Simulation summary

Task: estimate the rev-vdW-DF2//r2SCAN+rVV10 result for the etch step (*Si)2(*SiH)SiBr + HF(g) → (*Si)2SiBrF + *SiH2 (HF breaking the Si-Si dimer bond) on Si(100)-(2×1), with one H on each dimer atom (1.18 nm² cell) (remark: r2SCAN+rVV10 missed its lab check on barriers).
Answer: E_act (adsorbed reactants → TS) 1.62 eV, transition state energy ETS referenced to the free reactants 1.30 eV and backward barrier 2.37 eV

Q: What does HSE06 on r2SCAN geometries give for an In atom (bonded to 5 O; 3.48 Å from the defect) at interstitial H (charge -1; as H on metal; nearest metals Ga at 1.8 Å, Zn at 1.8 Å, Zn at 2.0 Å, Ga at 2.7 Å and In at 3.5 Å) in InGaZnO4 (amorphous, quench rate = 270 K/ps) (remark: such values missed their lab check, which had only other elements; a learned potential made the glass; usually not the lowest form at this charge)?
A: The ¹¹⁵In quadrupolar coupling constant C_Q is -200 MHz.

Q: What does r2SCAN meta-GGA give for niobium [Im-3m] ([110] tensile deformation with full transverse and shear relaxation)?
A: The energy relative to the unstrained structure at 1% tensile strain is 0.2 meV/atom, the energy relative to the unstrained structure at 1.75% tensile strain is 0.7 meV/atom and the energy relative to the unstrained structure at 2.5% tensile strain is 1.3 meV/atom.

Q: What does transition-state theory on ωB97M-V//r2SCAN+rVV10 give for the reaction SiCl4 → SiCl3* + Cl* on SiO2 (amorphous, dried, strained exposed Si, 1.4 free OH/nm²) (supercell area 1.45 nm², p_gas = 10 Pa) (remark: r2SCAN+rVV10 missed its lab check on sticking probabilities; one patch of a glass that a learned potential made; the slab has a lower form; with estimated vibrations)?
A: The common logarithm of the net per-site reaction rate in s⁻¹ at 150 °C, competition from other reactions ignored is -5.5, the common logarithm of the net per-site reaction rate in s⁻¹ at 250 °C, competition from other reactions ignored is -4.5, the common logarithm of the net per-site reaction rate in s⁻¹ at 350 °C, competition from other reactions ignored is -3.8 and the common logarithm of the net per-site reaction rate in s⁻¹ at 450 °C, competition from other reactions ignored is -3.3.

Q: What does harmonic transition-state theory on r2SCAN+rVV10//rev-vdW-DF2 give for the reaction Ru(CH3)Cl(CO)3* + H* → RuCl(CO)3* + CH4* on Al-terminated RuAl(100) (remark: the same calculation in rev-vdW-DF2 missed its lab check on barriers)?
A: The log10(kf/s⁻¹) at 200 °C, per site at unit coverages is 2.0, the log10(kf/s⁻¹) at 300 °C, per site at unit coverages is 3.9, the log10(kf/s⁻¹) at 400 °C, per site at unit coverages is 5.2 and the log10 of the reverse reaction rate per site in s⁻¹ at unit coverages and 300 °C is -7.9.

Task: estimate the PBEsol ΔSCF on r2SCAN+rVV10 geometries result for an O atom (bonded to H and C, and to Si of the surface) of intact adsorbed MeOH on clean (010)-oriented NiSi surface (Pnma convention, b shorter than a and c) (adsorption density 0.89 nm⁻²) (remark: its lab check passed, but had no case like this; the thin slab distorts; the surface is metastable, as it has a lower form).
Answer: Fermi-referenced O 1s XPS binding energy calibrated to a single measured peak 534.08 eV

Q: What does r2SCAN meta-GGA give for a Ga atom (bonded to 4 O; 3.51 Å from the defect) at an O vacancy (charge +2; the missing O was bonded to 1 In and 3 Zn; nearest metals Zn at 2.2 Å, In at 2.3 Å, Zn at 2.5 Å, Zn at 2.5 Å and Zn at 3.4 Å) in a-InGaZnO (In:Ga:Zn = 3:1:2) (remark: such values missed their lab check; a learned potential made the glass)?
A: The C_Q (e²qQ/h) of ⁷¹Ga is 12.5 MHz and the electric-field-gradient (EFG) asymmetry η is 0.79.

Q: What does HSE06 hybrid DFT give for Hf3Ni4Ge4 [Immm] (r2SCAN structure, axes a < b < c)?
A: The a-axis ρ₀λ figure of merit in the constant-mean-free-path approximation is 25.4 ×10⁻¹⁶ Ω m², the resistivity–mean free path product for transport along b, constant-λ approximation is 37.1 ×10⁻¹⁶ Ω m², the resistivity–mean free path product for transport along c, constant-λ approximation is 48.6 ×10⁻¹⁶ Ω m² and the constant-mean-free-path ρλ (harmonic mean over the three principal axes) is 34.5 ×10⁻¹⁶ Ω m².